{"formula": "Ra2SrCd6As6", "sg": "P-31m", "xc": "r²SCAN", "hole effective mass (harmonic mean over directions) [mₑ]": 0.111, "ΔE_mix vs. P-3m1 RaCd2As2 and P-3m1 SrCd2As2 [meV/atom]": 11.22}
{"formula": "ordered BiSe0.5S1.5", "sg": "Cm", "xc": "r²SCAN+D3(BJ)", "hole effective mass (harmonic mean over directions) [mₑ]": 0.323, "ΔE_mix vs. C2/m BiSe2 and C2/m BiS2 [meV/atom]": 4.048}